Simulation summary

regular As–As bond with 2 extra H near the interface of As-terminated In0.5Ga0.5As(001) capped by Al2O3, within In0.5Ga0.5As at 1.2 Å from interface 2, formed by Al2O3 and the lower In0.5Ga0.5As(001) surface terminated by arsenic
functional: HSE06
remark: one site in one model; shallow levels aren't counted
sole stable charge state within the In0.5Ga0.5As band gap: 0.00 e